First-principles data

Task: estimate the HSE06-D3(BJ)//r²SCAN+rVV10 result for the reaction Al* + 3 F* + 3 Htfac(g) → Al(tfac)3(g) + 3 HF(g) (tfac = trifluoroacetylacetonate) at the added Al atom (originally bonded to 5 F) on alpha-AlF₃ (011̄2) slab with one surplus AlF₃ formula unit on the surface (surface unit cell of 1.92 nm²) (remark: r2SCAN+rVV10 missed its lab check on which materials etch).
Answer: total reaction energy per atom removed 1.89 eV

Task: estimate the ωB97M-V//r²SCAN+rVV10 result for the etch reaction ZrF4(s) + CH3COOH(g) → ZrF3(CH3COO)(g) + HF(g) of ZrF₄ bulk phase [C2/c] (remark: only r2SCAN+rVV10 has a lab check's verdict).
Answer: total reaction energy per atom removed 2.71 eV